| compound | symmetry | method | remark | formation energy [eV per atom] |
|---|---|---|---|---|
| chromium zinc thallium selenide CrZn3Tl2Se4 | P-4m2, tetragonal | r2SCAN | doubtful: it includes the strain energy of another functional's geometry | -0.41 |